Q: What does rMS-RPBEl give for SrSi6 (strontium silicide) (P4/mmm)?
A: The density of states N(E) averaged over approximately EF ± 0.2 eV is 0.549 states/eV per atom.

Q: What does PBEsol+SOC give for the Sc-Ir-Pb compound Sc2Ir3Pb2 (R3m)?
A: The density of states N(E) averaged over approximately EF ± 0.2 eV is 0.389 states/eV per atom.

Task: estimate the revTPSS result for the Nb-Co-Ni-Al compound NbCoNiAl (F-43m) (remark: doubtful: the cell isn't fully relaxed).
Answer: density of states N(E) averaged over approximately EF ± 0.2 eV 0.814 states/eV per atom, average Fermi velocity 2.529 10⁵ m/s, degree of spin polarisation around EF -47.95 %, polycrystalline shear modulus in the Voigt-Reuss-Hill approximation 51.07 GPa, aggregate Young's modulus Y (VRH) 141.1 GPa and elastic constant C11 217.5 GPa

Q: What does MS-B86bl give for Hf3MoC2N2 (R-3m) (remark: doubtful: the k-mesh, or the interpolation on it, may be too coarse)?
A: The density of states N(E) averaged over approximately EF ± 0.2 eV is 0.278 states/eV per atom.

Q: What does PBEsol give for ZrFeCo (Imma) (remark: doubtful: it relaxed to a cell whose proportions differ from the given one's by over 8%)?
A: The density of states N(E) averaged over approximately EF ± 0.2 eV is 1.202 states/eV per atom, the degree of spin polarisation around EF is -28.18 % and the maximum spin magnetic moment on a single atom is 1.608 μ_B.

Q: What does WC give for the Nb-W-Co compound NbW2Co4 (I4mm)?
A: The density of states N(E) averaged over approximately EF ± 0.2 eV is 1.292 states/eV per atom, the degree of spin polarisation around EF is -37.36 % and the maximum spin magnetic moment on a single atom is 1.508 μ_B.

Task: estimate the r²SCAN+rVV10 result for Pd2Ge (palladium germanide) (P-62m) (on the lattice of Ni2Ge).
Answer: density of states N(E) averaged over approximately EF ± 0.2 eV 0.178 states/eV per atom

Q: What does r²SCAN give for the Ir-Ru-Zn-Ga compound IrRuZnGa (F-43m) (+2% biaxial strain in the (110) plane, other dimensions held)?
A: The density of states N(E) averaged over approximately EF ± 0.2 eV is 0.923 states/eV per atom, the average Fermi velocity is 4.438 10⁵ m/s, the E_strained − E_unstrained is 16.42 meV atom⁻¹ and the mean in-plane stress σ∥ (positive = tensile) is 9.381 GPa.

Task: estimate the PBEsol result for the Co-Rh-Zn compound Co4Rh5Zn (P4/mmm) (-1% uniaxial strain along [100]).
Answer: density of states N(E) averaged over approximately EF ± 0.2 eV 1.510 states/eV per atom, degree of spin polarisation around EF -0.63 %, maximum spin magnetic moment on a single atom 1.479 μ_B, E_strained − E_unstrained 1.146 meV atom⁻¹ and uniaxial stress σ (positive in tension) -2.946 GPa

Q: What does PBEsol give for SmNiRuGe2 (I-4m2)?
A: The density of states N(E) averaged over approximately EF ± 0.2 eV is 2.022 states/eV per atom, the degree of spin polarisation around EF is 78.44 %, the polycrystalline shear modulus in the Voigt-Reuss-Hill approximation is 66.09 GPa, the aggregate Young's modulus Y (VRH) is 166.7 GPa, the elastic constant C11 is 191.5 GPa and the elastic constant C12 is 88.34 GPa.

Q: What does TPSS give for MnTe2 (P63mc) (on the lattice of TiTe2)?
A: The density of states N(E) averaged over approximately EF ± 0.2 eV is 0.513 states/eV per atom, the degree of spin polarisation around EF is 50.11 % and the maximum spin magnetic moment on a single atom is 3.263 μ_B.
Experiment gives unstrained MnTe2 (cubic, Pa-3) an ordered moment of 5 μB (for Mn, 4.2 K).

Q: What does TM give for the Hf-Pd-In compound Hf3Pd2In3 (P-62m)?
A: The density of states N(E) averaged over approximately EF ± 0.2 eV is 0.672 states/eV per atom.

Task: estimate the WC result for MoPt2-type VPt2.
Answer: density of states N(E) averaged over approximately EF ± 0.2 eV 0.683 states/eV per atom and average Fermi velocity 4.662 10⁵ m/s

Task: estimate the AM05 result for Y8Pd (P-62m).
Answer: density of states N(E) averaged over approximately EF ± 0.2 eV 1.363 states/eV per atom

Q: What does LAK give for RhAu5 (C2/m)?
A: The density of states N(E) averaged over approximately EF ± 0.2 eV is 0.601 states/eV per atom.

Task: estimate the HISS result for the Rh-Ni compound Rh7Ni2 (P-31m).
Answer: density of states N(E) averaged over approximately EF ± 0.2 eV 0.309 states/eV per atom, degree of spin polarisation around EF -46.64 % and maximum spin magnetic moment on a single atom 1.441 μ_B

Task: estimate the PBEsol result for the W-Mo-Ni compound WMo2Ni2 (I4mm) (-2.4% uniaxial strain along [001]).
Answer: density of states N(E) averaged over approximately EF ± 0.2 eV 0.352 states/eV per atom, E_strained − E_unstrained 10.40 meV atom⁻¹ and uniaxial stress σ (positive in tension) -10.43 GPa

Task: estimate the PBEsol result for C15 ScAl2 (Fd-3m) (on the lattice of UAl2).
Answer: density of states N(E) averaged over approximately EF ± 0.2 eV 0.640 states/eV per atom

Task: estimate the HSE06 result for the Mg-Au-Ga compound MgAu2Ga (Fm-3m) (on the lattice of MgAu2Al).
Answer: density of states N(E) averaged over approximately EF ± 0.2 eV 0.216 states/eV per atom

Task: estimate the N12 result for AuCuIn2Bi4 (P3m1) (+0.5% biaxial strain in the (0001) plane).
Answer: density of states N(E) averaged over approximately EF ± 0.2 eV 0.505 states/eV per atom

Q: What does WC give for YCo (Cmcm)?
A: The density of states N(E) averaged over approximately EF ± 0.2 eV is 1.015 states/eV per atom and the average Fermi velocity is 1.599 10⁵ m/s.

Q: What does HSE06 give for the Ir-Rh-Cd compound IrRh6Cd (P4/mmm) (remark: doubtful: the average over energy may be far from the value at the Fermi level itself, and can even change the other way)?
A: The density of states N(E) averaged over approximately EF ± 0.2 eV is 0.616 states/eV per atom.

Q: What does LDA give for the Cu-In-Sn compound Cu2InSn (Pmc21) (remark: doubtful)?
A: The density of states N(E) averaged over approximately EF ± 0.2 eV is 0.347 states/eV per atom.

Task: estimate the r²SCAN-L result for ScPd6Te (scandium palladium telluride) (P4/mmm).
Answer: density of states N(E) averaged over approximately EF ± 0.2 eV 0.602 states/eV per atom

Q: What does MVS give for ZrTa2Mo2C5 (zirconium tantalum molybdenum carbide) (C2/m)?
A: The density of states N(E) averaged over approximately EF ± 0.2 eV is 0.218 states/eV per atom.

Q: What does LDA give for MnS2 (manganese sulfide) (P-3m1)?
A: The density of states N(E) averaged over approximately EF ± 0.2 eV is 0.743 states/eV per atom, the average Fermi velocity is 3.129 10⁵ m/s, the degree of spin polarisation around EF is -27.65 %, the maximum spin magnetic moment on a single atom is 2.240 μ_B, the magnetocrystalline anisotropy energy E_MCA (positive favors an easy axis) is -0.081 meV atom⁻¹ and the magnetocrystalline anisotropy constant K (K > 0 for an easy axis) is -0.865 MJ/m³.
When MnS2 (pyrite, Pa-3) is measured, the ordered moment is 5 μB (for Mn).

Q: What does LDA give for the Co-Cd compound Co3Cd2 (P4/mmm)?
A: The density of states N(E) averaged over approximately EF ± 0.2 eV is 1.819 states/eV per atom, the degree of spin polarisation around EF is -79.12 % and the maximum spin magnetic moment on a single atom is 1.769 μ_B.

Task: estimate the PBEsol result for LaScOTe2 (P4/nmm).
Answer: density of states N(E) averaged over approximately EF ± 0.2 eV 0.270 states/eV per atom

Q: What does r²SCAN+SOC give for the Sr-Zn-Sn compound SrZn2Sn2 (P21/m)?
A: The density of states N(E) averaged over approximately EF ± 0.2 eV is 0.180 states/eV per atom.

Task: estimate the PBEsol result for Rh4Ru5 (I4/mmm) (on the lattice of Rh4Ni5).
Answer: density of states N(E) averaged over approximately EF ± 0.2 eV 0.812 states/eV per atom

Q: What does r²SCAN give for Pt3In (I4/mmm)?
A: The density of states N(E) averaged over approximately EF ± 0.2 eV is 0.832 states/eV per atom, the average Fermi velocity is 3.631 10⁵ m/s, the polycrystalline shear modulus in the Voigt-Reuss-Hill approximation is 51.94 GPa, the aggregate Young's modulus Y (VRH) is 144.1 GPa, the elastic constant C11 is 263.8 GPa and the elastic constant C12 is 176.7 GPa.

Task: estimate the LDA result for ZnHf4In5 (P4/mmm).
Answer: density of states N(E) averaged over approximately EF ± 0.2 eV 0.551 states/eV per atom